Computed values

ZrSiC2 (P3m1) (+2.4% uniaxial strain along [11-20]) was studied in PBE (remark: doubtful), where its mean electron mass equals 0.28 m_e. Within LDA, hexagonal La2O2S (+2.4% biaxial strain in the (0001) plane, other dimensions held) (remark: doubtful) is found to have a mean electron mass of 0.99 m_e. Within PBEsol, MgO (Fm-3m) is found to have a mean electron mass of 0.34 m_e. MgCaO2 (R-3m) was studied in PBEsol (remark: doubtful), where its mean electron mass equals 0.69 m_e. C1 N1 Na1 O1 (R3m, No. 160) (+2% biaxial strain in the (0001) plane) was studied in PBEsol, where its mean electron mass equals 0.66 m_e. InGaAs2 (R3m) (on the lattice of InGaP2) was studied in PBEsol (remark: doubtful: the gap is so narrow that the bands may be inverted), where its mean electron mass equals 0.03 m_e. Ag1 F1 Sr1 Te1 (P4/nmm, No. 129) (on the lattice of BaAgTeF) was studied in PBEsol, where its mean electron mass equals 0.18 m_e. Within LDA, ordered ZnS0.5Te0.5 (R3m, No. 160) (-0.5% uniaxial strain along [0001]) is found to have a mean electron mass of 0.11 m_e.